compound	space group	system	theory	mean distance from the Li site to its 9 nearest neighbours [Å]
PtLiSb3	I4mm	cell parameters taken from PtZnSb3	PBE+D3(BJ)	2.863